{"compound": "the reaction MoO2(CH3C(O)CC(CH3)O)(acac)* → MoO2(acac)* + CH3C(O)CC(CH3)O* on Mo(110)", "system": "acac: acetylacetonate", "method": "harmonic transition-state theory on optB88-vdW//rev-vdW-DF2", "remark": "the same calculation in rev-vdW-DF2 missed its lab check on barriers; close to its periodic image, so may depend on the cell's size; the barrier may be too low, as DFT didn't follow the whole path; the barrier may be far too high, as the path may not begin at the reactant's lowest pose", "base-10 logarithm of the forward reaction rate constant in s⁻¹ at 200 °C": 6.7, "base-10 logarithm of the forward reaction rate constant in s⁻¹ at 300 °C": 7.9, "base-10 logarithm of the forward reaction rate constant in s⁻¹ at 400 °C": 8.8}
{"compound": "AlN(0001) with θ(NH₂) = 0.75 and θ(NH₃) = 0.25 per top-layer Al atom", "system": "(1-ethyl-1,4-cyclohexadiene)(ethylbenzene)ruthenium adsorbed, surface cell area 1.00 nm², p = 10 Pa", "method": "transition-state theory on r2SCAN+rVV10", "remark": "not checked against measurements; crowded by its periodic images; the polar slab has an unscreened field", "log10 of the equilibrium fractional coverage of the molecular (non-dissociated) precursor state at 250 °C, ignoring its reactions": -6.3}
{"compound": "amorphous SiO2 with 2.1 OSiMe3 and 2.1 OH per nm²", "system": "C atom (in C2H4O2; bonded to 3 H and C) of reacted acetic acid (turned into C3H7O2 (with CH3 from the slab, on Si)), surface coverage 0.69 nm⁻²", "method": "r2SCAN ΔSCF on r2SCAN+rVV10 geometries", "remark": "not checked against measurements; one small patch, and a learned potential made the glass; the surface is metastable, as it has a lower form; other products may be lower", "C 1s core-level shift with respect to C bound to 3 H and another C in gaseous AcOH [eV]": -1.89, "ΔBE_initial-state(C 1s) vs. C bonded to 3 H and C in AcOH(g) [eV]": -0.99, "C 1s BE shift due to final-state effects (ref. C bound to 3 H and C in AcOH vapour) [eV]": -0.90}
{"compound": "monoclinic ZnGaInO₄", "space_group": "P2/m, #10", "system": "Tc dopant on a Ga site, cation-ordered cell, M = 2 μB at charge +2, M = 3 μB at charge +1", "method": "HISS + one-dimensional multiphonon theory with HSE06 coupling", "remark": "a lower electronic state was found; from an extrapolated curve; other routes probably dominate; such values missed their lab check badly, and real capture can be far faster", "direct NMP electron capture cross section, 300 K, charge state +2 [cm²]": 3.9e-16}
{"compound": "Langmuir–Hinshelwood step cyclo[CH(O)CHCHCHCH](a) + O(a) → cyclo[CCH(O)CHCHCH](a) + OH(a) over Ru(10-15)", "method": "harmonic transition-state theory on r2SCAN+rVV10//rev-vdW-DF2", "remark": "the same calculation in rev-vdW-DF2 missed its lab check on barriers", "common logarithm of the rate constant of the forward reaction in s⁻¹ per site, at 200 °C and unit coverages": -1.9, "common logarithm of the rate constant of the forward reaction in s⁻¹ per site, at 300 °C and unit coverages": 0.7, "common logarithm of the rate constant of the forward reaction in s⁻¹ per site, at 400 °C and unit coverages": 2.6, "log10 of the reverse rate constant in s⁻¹ at 300 °C, per site at unit coverages": 1.8}
{"compound": "cubic Ir", "space_group": "Fm-3m, #225", "system": "Re replacing Ir at the coherent twin interface with (111) twin plane", "method": "RPBE on r2SCAN geometries", "remark": "not checked against measurements; the reference site may not be converged", "ΔE_seg (site adjacent to the fault plane, nearest position, negative = segregation favored) [eV]": -0.078}
{"compound": "isolated neutral Ne–La atom pair", "system": "ΔE = E_pair − ΣE_atom, lowest electronic state identified", "method": "scalar-relativistic ωB97M-V", "remark": "not checked against measurements", "interatomic potential energy U(r) at r = 0.2 Å [eV]": 9902.9, "interatomic potential energy U(r) at r = 0.25 Å [eV]": 6091.1, "interatomic potential energy U(r) at r = 0.3 Å [eV]": 4038.1, "interatomic potential energy U(r) at r = 0.35 Å [eV]": 2798.1, "interatomic potential energy U(r) at r = 0.4 Å [eV]": 1974.1, "interatomic potential energy U(r) at r = 0.45 Å [eV]": 1422.4}
{"compound": "the gas-phase reaction PH2(tBu) + HF → PH(tBu)F + H2", "method": "ωB97M-V//PBE0-D3(BJ) in PySCF", "reaction enthalpy at 298 K [kJ/mol]": -17.0}
{"compound": "gaseous Ge(NH2)3", "system": "name: triamidogermanium", "method": "binary-encounter-Bethe (BEB) theory on Hartree-Fock orbitals with an ωB97M-V threshold", "remark": "not checked against measurements", "total electron-impact ionization cross section at 50 eV [Å²]": 10.4, "total electron-impact ionization cross section at 70 eV [Å²]": 11.0, "total electron-impact ionization cross section at 100 eV [Å²]": 10.7, "total electron-impact ionization cross section at 200 eV [Å²]": 8.50, "total electron-impact ionization cross section at 500 eV [Å²]": 4.98, "total electron-impact ionization cross section at 1000 eV [Å²]": 3.02}
{"compound": "isolated neutral C–Au atom pair", "system": "C → Au (at rest), vs. E_lab, classical scattering on the repulsive part of V(r), lowest state found", "method": "scalar-relativistic r2SCAN", "remark": "not checked against measurements", "stopping cross section due to elastic nuclear collisions at 106 eV [eV Å²]": 30.9, "stopping cross section due to elastic nuclear collisions at 318 eV [eV Å²]": 56.9, "stopping cross section due to elastic nuclear collisions at 1061 eV [eV Å²]": 96.6, "stopping cross section due to elastic nuclear collisions at 3183 eV [eV Å²]": 135}
{"compound": "the gas-phase dissociative ionization e⁻ + AlH2(OMe) → AlH2⁺ + OCH3 + 2 e⁻", "method": "ωB97M-V//ωB97X-D3(BJ)", "remark": "not checked against measurements", "0 K thermochemical limit for the reaction [eV]": 11.93}
{"compound": "gas-phase dissociative ionization e⁻ + GeCl(OEt) → Ge(OEt)⁺ + Cl + 2 e⁻", "method": "r2SCAN-D4//ωB97X-D3(BJ)", "remark": "not checked against measurements", "0 K thermochemical limit for the reaction [eV]": 10.78}